Calculated properties

1. (10-11)-oriented SrBi2O6 surface (P63/mcm), 6.6 Å film: EV93 electron affinity 5.12 eV
2. (111)-oriented vacancy-ordered double perovskite Cs2SnBr6 surface (Fm-3m), 18.7 Å film: DFT-PBEsol electron affinity 4.82 eV
3. KAg2VO4 (I-42m), (100) surface, 11.6 Å film: DFT-HSE06 electron affinity 3.51 eV
4. (001)-oriented GeO2 surface (Pnma), 12.2 Å film: EV93 electron affinity 5.86 eV
5. InBr2 (Pnna), (001) surface, 15.5 Å film: MS1 electron affinity 3.74 eV
6. VTeI (P21/m), two-dimensional (2D) nanosheet, 1 layer: DFT (LDA) electron affinity 4.62 eV
7. (110)-oriented In2F3 surface (C2/m), 8.2 Å film: LAK electron affinity 3.37 eV
8. ordered SnS0.4Se1.6 (C2/m), two-dimensional (2D) nanosheet, 1 layer: PBEsol+D3 electron affinity 5.20 eV